First-principles data

decomposition of COOH* into CO* + OH* on the Si-terminated (021) facet of TiSi2 in the C49 structure (cell axes a < c < b) by harmonic transition-state theory on rev-vdW-DF2 (remark: this method missed its lab check on barriers) -> log10 of the forward rate constant in s⁻¹ (200 °C) 5.3, log10 of the forward rate constant in s⁻¹ (300 °C) 6.9, log10 of the forward rate constant in s⁻¹ (400 °C) 8.0, log10 of the backward rate constant in s⁻¹ (300 °C, per site at unit coverages) -1.1
step from cyclo[CCCH2CH2CCHCH2CH2]* and O* (initial state) to cyclo[CCCH2CH2CHCCH2CH]* and OH* (final state) on the Ir(211) facet by harmonic transition-state theory on r2SCAN+rVV10//rev-vdW-DF2 (remark: the same calculation in rev-vdW-DF2 missed its lab check on barriers; the barrier may be too low, as DFT didn't follow the whole path) -> log10 of the forward rate constant in s⁻¹ (200 °C, per site at unit coverages) -9.3, log10 of the forward rate constant in s⁻¹ (300 °C, per site at unit coverages) -5.4, log10 of the forward rate constant in s⁻¹ (400 °C, per site at unit coverages) -2.6, log10 of the backward rate constant in s⁻¹ (300 °C, per site at unit coverages) -5.8